Computed values

interstitial H at the Σ5 (310)[001] symmetric tilt grain boundary in diamond-cubic Si (charge state q = 0, one solute per 0.94 nm² of boundary) was studied in r2SCAN (remark: not checked against measurements), where its E_seg at the most stable segregation site, relative to an interstitial site in bulk Si (negative if bound) equals -0.52 eV.